Computed values

Task: estimate the BEEF-vdW result for ScAlNAs [#160].
Answer: formation energy -0.75 eV/atom

Task: estimate the PET-MAD-S 1.6 (machine-learned potential) result for Ag7P [#225].
Answer: formation energy 0.11 eV/atom